DFT results

formula, symmetry, method, result
NaAsS₂, "P2₁/c, #14", r²SCAN, avg. on-site spring constant k of Na 32 N/m; avg. on-site spring constant k of As 179 N/m; avg. on-site spring constant k of S 110 N/m
CuPtGaO₄, "Imma, #74", r²SCAN, avg. on-site spring constant k of Cu 55 N/m; avg. on-site spring constant k of Pt 649 N/m; avg. on-site spring constant k of Ga 262 N/m; avg. on-site spring constant k of O 223 N/m
C₄H₆FN₃Zn, "I4̄2d, #122", r2SCAN+rVV10, avg. on-site spring constant k of Zn 170 N/m; avg. on-site spring constant k of C 836 N/m; avg. on-site spring constant k of N 634 N/m; avg. on-site spring constant k of H 225 N/m; avg. on-site spring constant k of F 103 N/m
SrRu₂O₆, "P3̄1m, #162", r²SCAN, avg. on-site spring constant k of Sr 87 N/m; avg. on-site spring constant k of Ru 537 N/m; avg. on-site spring constant k of O 204 N/m
GaAl3O6, P-1, r²SCAN, avg. on-site spring constant k of Ga 405 N/m; avg. on-site spring constant k of Al 356 N/m; avg. on-site spring constant k of O 298 N/m
tetragonal palladium sulfide, -, r²SCAN, avg. on-site spring constant k of Pd 184 N/m; avg. on-site spring constant k of S 199 N/m
K₂PdF₆ (potassium hexafluoropalladate(IV)), "P3̄m1, #164", r²SCAN, avg. on-site spring constant k of K 33 N/m; avg. on-site spring constant k of Pd 803 N/m; avg. on-site spring constant k of F 138 N/m
BiScTeO₆, "P3̄1c, #163", r²SCAN, avg. on-site spring constant k of Bi 133 N/m; avg. on-site spring constant k of Sc 264 N/m; avg. on-site spring constant k of Te 714 N/m; avg. on-site spring constant k of O 201 N/m